Computed values

HfVO₄(001) slab [C2/m, no. 12], O termination above O and HfV, from the bulk band edges / HSE06 / electron affinity (EA) 4.56 eV
parawollastonite (calcium metasilicate) [P2₁/c, no. 14], (100) slab, O termination above Si, 2 O and O, from the bulk band edges / r2SCAN / electron affinity (EA) 2.73 eV
CuAl₃P₂Se₂(114) slab [P-4m2, no. 115], CuAl₃P₂Se₂ termination above CuAl₃P₂Se₂, from the bulk band edges / r2SCAN / electron affinity (EA) 3.87 eV
LaCuTeS(11-1) slab [P2₁/c, no. 14], Te termination above Cu, from the bulk band edges / HSE06 / electron affinity (EA) 4.03 eV
calcium pyroniobate(100) slab [P2₁, no. 4], O termination above Nb, O and NbO, from the bulk band edges / r2SCAN / electron affinity (EA) 3.06 eV
As₂Se₂S(10-17) slab [R-3m, no. 166], Se termination above As, from the bulk band edges / r2SCAN+rVV10 / electron affinity (EA) 4.65 eV
ThPtSn(111) slab [F-43m, no. 216], Sn termination above Pt, from the bulk band edges / HSE06 / electron affinity (EA) 3.69 eV
MnSe₂O₅(001) slab [C2/c, no. 15], Se termination above O, from the bulk band edges / HSE06 / electron affinity (EA) 2.63 eV
Ca₂CrTaO₆(001) slab [P2₁/c, no. 14], 2 O termination above CrTa, from the bulk band edges / r2SCAN+U / electron affinity (EA) 2.66 eV
RbCrI₃(100) slab [C2/c, no. 15], I termination above Rb, from the bulk band edges / r2SCAN+U+rVV10 / electron affinity (EA) 3.66 eV
SO3 [P21/c], (100) surface, ending in 2 O over S, from the bulk band edges / HSE06 / electron affinity (EA) 3.10 eV
BaVN₂(021) slab [Cmce, no. 64], VN₂ termination above BaV, from the bulk band edges / HSE06 / electron affinity (EA) 1.90 eV
C2H2AgClN2S2 [P212121], (010) surface, ending in H over S, N and C, from the bulk band edges / r2SCAN+rVV10 / electron affinity (EA) 2.97 eV
antifluorite distrontium silicide(110) slab, half a layer of Sr₂Si termination above Sr₂Si, from the bulk band edges / r2SCAN / electron affinity (EA) 2.46 eV
BaLa₂PtO₅(110) slab [P4/mbm, no. 127], half a layer of Ba₂O₂ termination above La, from the bulk band edges / r2SCAN / electron affinity (EA) -0.15 eV
cesium tetrachloroaurate(10-1) slab [C2/c, no. 15], Cl termination above Cl and CsAu, from the bulk band edges / HSE06 / electron affinity (EA) 5.00 eV
magnesium thiogallate(100) slab [C2/c, no. 15], S termination above half a layer of S, S, Ga, 2 Ga, half a layer of S and 2 S, from the bulk band edges / r2SCAN / electron affinity (EA) 3.83 eV
barium ditelluride(110) slab [I4/mcm, no. 140], half a layer of Te termination above Te, from the bulk band edges / HSE06 / electron affinity (EA) 3.73 eV
BaAu₂P₄(012) slab [Fddd, no. 70], Au termination above P, from the bulk band edges / HSE06 / electron affinity (EA) 3.89 eV
MgZnSe₂(11-20) slab [P3m1, no. 156], MgZnSe₂ termination above MgZnSe₂, from the bulk band edges / r2SCAN+rVV10 / electron affinity (EA) 3.93 eV
BaSrHf₂O₆(110) slab [I-42m, no. 121], BaSrO₂ termination above O, from the bulk band edges / r2SCAN / electron affinity (EA) -0.33 eV
Sr₃Al₃NbSi₂O₁₄(10-10) slab [P321, no. 150], O termination above Sr, from the bulk band edges / HSE06 / electron affinity (EA) 2.23 eV
monoclinic silver(II) oxide(10-1) slab, O termination above 2 Ag, from the bulk band edges / HSE06 / electron affinity (EA) 5.33 eV
BaSi₆ON₈(110) slab [Imm2, no. 44], half a layer of Ba termination above N, from the bulk band edges / HSE06 / electron affinity (EA) -0.10 eV